compound & symmetry & measured & theory & heat of formation [eV/atom] \\
\hline
rhodium monohydride & No. 225 & - & DFT-PBE & 0.1 \\
AlClS & No. 31 & - & r2SCAN+rVV10 & -1.5 \\
Ge2KRh2 & No. 139 & - & DFT-r2SCAN & -0.5 \\
cesium hexafluoroosmate(V) & No. 148 & - & DFT-r2SCAN & -2.4 \\
CdMnOF2 & Cc & - & r2SCAN+U & -2.2 \\
Li6MgHfO6 & R3 & - & DFT-r2SCAN & -2.5 \\
ZnBe2N2 & P42/nmc & - & DFT-HSE06 & -0.8 \\
palladium dichloride & No. 12 & PdCl2 (phase not stated): formation enthalpy = -0.594 eV/atom & optB86b-vdW & -0.6 \\
Nb2PbS3 & No. 187 & - & DFT-PBE & -1.0 \\
rubidium dititanate & No. 12 & - & r2SCAN+U & -2.9 \\
Ba2FeMnO5 & No. 28 & - & DFT-r2SCAN & -2.4 \\
sodium barium orthovanadate & No. 2 & - & r2SCAN+U & -2.8 \\